Calculated properties

zinc hexafluorostannate (ZnSnF6) in #148, -1.5% biaxial strain in the (0001) plane by HSE06+BSE → Eb^exc of the direct-exciton ground state 1.189 eV, refractive index at 589 nm including excitonic effects 1.560